Sn$_3$GeO$_8$ (space group Pmm2); PBEsol (remark: doubtful: it includes the strain energy of another functional's geometry); relative energy vs. Immm ordering: 6.853 meV/atom
Mn$_2$SSe (space group P$\bar{6}$m2), at a pressure of 10 GPa; PBEsol; mean atomic volume: 13.1 A^3/atom
tungsten mononitride (WN) (space group P6$_3$/mmc), -1.5% equibiaxial strain in (0001); PBEsol; mean density of states in a window of roughly ±0.2 eV centred on E$_F$: 0.309 states/eV per atom; strain energy: 12.32 meV/atom; direction-averaged in-plane stress σ$_{ip}$ (positive for tension): -13.22 GPa
WNbCN (space group Pmm2); PBE; mean density of states in a window of roughly ±0.2 eV centred on E$_F$: 0.118 states/eV per atom
TiAl$_2$NbCo$_8$ (space group P3m1); r2SCAN (remark: doubtful: it includes the strain energy of another functional's geometry); ΔE$_f$: -0.21 eV per atom
Co3V2Si4 (space group P-3m1); revPBE; mean density of states in a window of roughly ±0.2 eV centred on E$_F$: 0.347 states/eV per atom
Cd$_5$S$_3$Se$_2$ (space group R3m), at a pressure of 4 GPa; PBEsol; length of lattice vector a: 4.110 Å; cell parameter along the c axis: 50.45 Å; ρ: 5.509 g cm⁻³; mean nearest-neighbour distance: 2.497 Å; min. Cd–1NN distance: 2.473 Å; longest Cd bond length in the first coordination shell: 2.582 Å
In$_6$AlP$_5$As$_2$ (space group R3m); PET-OMat-S (machine-learned potential) (remark: without LO-TO splitting); ω$_{max}$(Γ): 361 cm-1
GeGa$_2$Te$_4$ (space group R$\bar{3}$m); rVV10; ΔE$_f$: -0.14 eV per atom
YNbSe$_2$Te$_2$ (space group P$\bar{6}$m2); LDA+SOC; calculated band gap: 0.00 eV
AuAg2In (space group Fm-3m); PBE+D3(BJ); calculated band gap: 0.00 eV
T2-phase sodium niobate; LDA (remark: doubtful: it includes the strain energy of another functional's geometry); ΔE$_f$: -2.84 eV per atom [experimental value: NaNbO3 (rhombic, Pbcm): formation enthalpy = -1325 kJ/mol, or -2.747 eV/atom (298 K)]